r²SCAN+U run on rhombohedral Mn₃CoO₈ (R-3m, rhombohedral) finished: mean Bader basin volume (Co) = 6.7 Å³, mean Bader basin volume (Mn) = 6.8 Å³, mean Bader basin volume (O) = 12.8 Å³
DFT (r2SCAN) run on Ca3PdGe3 (Cmcm) finished: interband ε2 (0.5 eV) = 5.3, interband ε2 (0.75 eV) = 15, interband ε2 (1 eV) = 25, interband ε2 (1.25 eV) = 28, interband ε2 (1.5 eV) = 23, interband ε2 (2 eV) = 15